GeSc2Se2Te2 in R3m, rhombohedral, Cl_Se (3-fold site), 1 of 8 replaced
functional: DFT (r2SCAN)
remark: doubtful: it includes the strain energy of another functional's geometry
substitution energy: -0.36 eV

(11-20)-oriented CuPt-ordered In0.5Ga0.5Sb surface, 8.9 Å slab
functional: DFT (PBEsol)
electron affinity: 3.98 eV

Fe3Co2Ni in Cmmm, orthorhombic, Fe_Co^{×}, calculated in a cell of 24 atoms
functional: DFT (r2SCAN)
density of states within about 0.4 eV of the Fermi level: 0.650 states/eV per atom
spin polarisation near the Fermi level: -58.96 %
net spin moment of the cell: 53.83 μB
largest spin moment on one atom: 3.036 μB

ZrGeSi4O12 in C222, orthorhombic
functional: rigid-ion Morse (force field)
remark: doubtful: the cell and its end members may not have kept one structure
energy of mixing from ZrSi2O6 and GeSi2O6 in the C222 structure: 12.20 meV/atom

Pb2ZrTiO6 in Pmm2
functional: DFT (PBE)
energy of formation: -2.38 eV/atom

ordered Zr0.25Ti0.75Si in Pm, monoclinic
functional: DFT (LDA)
density of states within about 0.4 eV of the Fermi level: 0.409 states/eV per atom

ordered Sn0.5Ge0.5 in F-43m, cubic
functional: DFT (LDA)
volume: 28.3 Å³/atom

InGa2Al3As6 in P1, triclinic, Sb_As (site 4 of 6), 1 of 12 replaced
functional: DFT (PBE)
lattice constant a: 4.140 Å
lattice constant b: 7.178 Å
lattice constant c: 10.94 Å
mean distance from the doped site to its 4 nearest neighbours: 2.659 Å
change in volume per atom: 1.931 %